First-principles data

r²SCAN predicts that cubic strontium titanate ((001) biaxial strain, ε = -1%) has an E_strain of 3.336 meV/atom and an average in-plane stress (σxx + σyy)/2 (tensile > 0) of -4.232 GPa.